compound & symmetry & method & remark & magnetic moment [μB/atom] & lab value \\
\hline
Y2MnO4(AsO4) & I-4m2 & r2SCAN+U & - & 0.0 & - \\
Mn4Pt & C2/m & r²SCAN & - & 0.0 & - \\
SrCaNH & F-43m & GGA-PBE & - & 0.0 & - \\
Ni2Ru3Be4P & R-3m & r²SCAN & - & 0.0 & - \\
ZrTe3 & P2_1/m & vdW-DF-cx & - & 0.0 & - \\
In3VF6 & P1 & r2SCAN+U & the magnetic order is undecided & 0.2 & - \\
MnO & P2_1/c & r²SCAN & - & 0.0 & - \\
LaCo12B6 & R-3m & r²SCAN & - & 0.5 & saturation moment per atom = 0.285 μB (4 K, at 2 T) \\
Pd3Sb & P6_3/m & r²SCAN & - & 0.0 & - \\
Np2Se5 & P4_2/nmc & r2SCAN+rVV10 & - & 0.0 & - \\
P & I-43d & GGA-PBE & - & 0.0 & - \\
Hf3Pt & Pm-3n & GGA-PBE & - & 0.0 & - \\
Ag5CrCl8 & Cmmm & r2SCAN+U & the magnetic order is undecided & 0.0 & - \\
LiAg3S2 & Pccm & r2SCAN+rVV10 & - & 0.0 & - \\
Ca2BiH & P4/nmm & r2SCAN+rVV10 & - & 0.0 & - \\
Ca3Ag & Pnma & GGA-PBE & - & 0.0 & - \\